a-SiO2 (4.1 OH/nm²), reaction O-H* + AlEt3 → O-AlEt2* + C2H6 (AlEt3 = triethylaluminium), 1.45 nm² supercell, gas pressure 10 Pa / transition-state theory on rev-vdW-DF2//r²SCAN+rVV10 (remark: this method missed its lab check on sticking probabilities; one patch of a glass that a learned potential made; the slab has a lower form) / log10(net TOF / s⁻¹) at 150 °C, without competing reactions: 4.4 / log10(net TOF / s⁻¹) at 250 °C, without competing reactions: 4.3 / log10(net TOF / s⁻¹) at 350 °C, without competing reactions: 4.2 / log10(net TOF / s⁻¹) at 450 °C, without competing reactions: 3.7
substitutional nitrogen impurity (N_O) in amorphous InGaZnO4, O site, original bond lengths Ga–O 1.89 Å, Zn–O 2.07 and 2.15 Å, In–O 2.13 Å, EF at the CBM, referenced to ½N2 and ½O2 / DD-PBE0 (remark: a learned potential made the glass; not checked against measurements, and a related check on crystals missed; a single hole may be bound too weakly; one site in one model) / defect formation energy, q = 0: 4.68 eV
H-covered Si(001)-2×1, band of the bend of SiH bonded to B and two Si (mixed with the wag of BH2 bonded to two Si; the lower in wavenumber of 2 such; one mode per cell) at the reacting site after the step BH3(g) + H* → BH2* + H2(g) (at a surface Si atom), 2.4 nm² cell / r²SCAN+rVV10 (remark: the product may have lower forms) / fraction of the band's vibrational character from the assigned motion: 64 %
amorphous In-Ga-Zn oxide (In:Ga:Zn = 4:1:1), Ga atom (bonded to 4 O; to 5 O without the defect; 2.37 Å from the defect) at an O vacancy holding two H (charge +2; as one H on metal and a hydroxyl; the missing O was bonded to 2 In, 1 Ga and 1 Zn; nearest metals In at 1.6 Å, Ga at 2.4 Å, In at 2.5 Å, Zn at 2.8 Å and In at 3.7 Å) / LAK on r²SCAN geometries (remark: such values missed their lab check; a learned potential made the glass) / ⁷¹Ga NMR quadrupolar coupling parameter C_Q: -11.0 MHz